Task: estimate the r2SCAN-L result for Ta₃Nb₃Mo₂WMn₃ (Imm2, orthorhombic) (remark: doubtful: it includes the strain energy of another functional's geometry).
Answer: alloy formation enthalpy from the F4̄3m parent compounds TaNbMoMn and TaNbWMn -0.362 meV atom⁻¹